monoclinic MnFe2 in C2/m, No. 12, -1.5% uniaxial strain along [100]; vdW-DF-cx (remark: doubtful); N(E) within ~0.4 eV of EF: 1.248 states/eV per atom; maximum atom-resolved spin moment: 1.320 μ_B
monoclinic FeNiB2 in P21/c, No. 14; GGA-PBEsol; N(E) within ~0.4 eV of EF: 0.497 states/eV per atom; spin polarisation of the electronic states near the Fermi level: -11.87 %; maximum atom-resolved spin moment: 0.213 μ_B; total energy with respect to the Pmn21-ordered phase: 1.769 meV per atom
trigonal TiTaNbC3 in P-3m1, No. 164, at 2 GPa; DFT-LDA; N(E) within ~0.4 eV of EF: 0.312 states/eV per atom
orthorhombic Ni4S5F3 in Imm2, No. 44; r²SCAN (remark: doubtful); N(E) within ~0.4 eV of EF: 0.229 states/eV per atom; spin polarisation of the electronic states near the Fermi level: -69.56 %; maximum atom-resolved spin moment: 1.447 μ_B